Crystal  System  Method  Remark  Result
interstitial O at the coincidence interface of B20 CoSi(001) with two sheets of graphene  one solute in every 0.77 nm², 4:15 surface cells coincident, 15° twist, graphene lattice strained by 0.8% and -3%  r²SCAN+rVV10  not checked against measurements; an idealized interface, with no sites tried inside the graphene; may not be fully relaxed; the host has moments that may be an artifact; the interface was relaxed in a higher electronic state  segregation energy from an interstitial site in bulk CoSi (negative if bound) (most stable site) -3.77 eV
interstitial N at the coincidence interface of B20 CoSi(001) with Ti(0001)  one solute atom per 1.15 nm², with Ti strained 3.4% and -0.5% to fit a 6:15 surface-cell match at 0° rotation  DFT-r2SCAN  not checked against measurements; an idealized interface, with no sites tried inside the Ti; the partner has distorted; the host has moments that may be an artifact; the interface was relaxed in a higher electronic state  segregation energy from an interstitial site in bulk CoSi (negative if bound) (most stable site) -5.69 eV
interstitial O at the coincidence interface of B20 CoSi(001) with bcc Ta(110)  solute in its most stable interstice, coverage 1 atom per 1.15 nm², 6 surface cells matched to 15, twisted by 1°, Ta lattice strained 2.7% and -3.2%  DFT-r2SCAN  not checked against measurements; an idealized interface, with no sites tried inside the Ta; may not be fully relaxed; the host has moments that may be an artifact; the interface was relaxed in a higher electronic state  segregation energy from an interstitial site in bulk CoSi (negative if bound) -5.10 eV
B20-structured CoSi(001) / TiN(111) (Ti-terminated) coincidence interface containing interstitial B  1 solute per 1.15 nm², 6:15 surface unit cell match, twist angle 0°, TiN strain 1.5% and -2.4%  RPBE  not checked against measurements; an idealized interface, with no sites tried inside the TiN; the interface was relaxed in a higher electronic state  segregation energy from an interstitial site in bulk CoSi (negative if bound) (most stable site) -2.65 eV